amorphous SiO2 surface with a coverage of 4.1 OH/nm², etch step (*O)Si(OH)3 + H2O(g) → *OH + Si(OH)4(g) (H2O breaking the last Si-O back bond, with a neighbouring group of the surface as the proton's relay; once the site has reacted with 2 H2O), Si site with initial Si-O bond lengths of 1.61, 1.61, 1.63 and 1.65 Å, cleavage of the 1.63 Å bond, 1.45 nm² surface cell / rev-vdW-DF2//r²SCAN+rVV10 (remark: not checked against measurements; one patch of a glass that a learned potential made; one site of one small amorphous model; the surface is metastable, as it has a lower form) / adsorption energy of the pre-reaction complex (negative if exothermic): -0.66 eV / relative energy of the separated products (separated reactants = 0): 0.78 eV / ΔE on going from isolated reactants to isolated products at the preferred site among those tested: 0.64 eV / relative energy of the adsorbed product state (separated reactants = 0): -0.26 eV / energy required to desorb the volatile reaction product: 1.04 eV
Cl-covered Si(001)-2×1, reaction GeH4(g) + Cl* → H* + GeH3Cl(g) (exchange with a surface group; the two bonds swap partners) at a surface Si atom, 2.36 nm² cell / RPBE//r²SCAN+rVV10 (remark: not checked against measurements) / precursor-state adsorption energy before reaction (negative = bound): 0.12 eV / reaction energy after desorption of the gaseous product, relative to the separated reactants: 0.03 eV / energy change from separated reactants to products still adsorbed on the surface: 1.03 eV / energy cost of desorbing the gaseous product from the surface: -1.00 eV
Cl-covered Si(001)-2×1, reaction SiH4(g) + Cl* → H* + SiH3Cl(g) (exchange with a surface group; the two bonds swap partners) at a surface Ge atom next to Ge, 2.36 nm² cell / RPBE//r²SCAN+rVV10 (remark: not checked against measurements) / precursor-state adsorption energy before reaction (negative = bound): 0.07 eV
β-Si3N4(0001) with 6.0 × 10^14 cm⁻² NH2 and 6.0 × 10^14 cm⁻² NH, etch step (*N)SiF3 + HCOOH(g) → *NH + SiF3(OCHO)(g) (HCOOH breaking the last Si-N back bond; once the site has reacted with 2 HF), simulation cell with a 1.50 nm² cross-section parallel to the surface / HSE06-D3(BJ)//r²SCAN+rVV10 (remark: not checked against measurements) / adsorption energy of the unreacted molecule (negative = exothermic): -0.70 eV / ΔEr from isolated reactants to desorbed products: 0.00 eV / reaction energy with products still adsorbed, relative to the separated reactants: -0.64 eV / desorption energy of the gaseous reaction product: 0.64 eV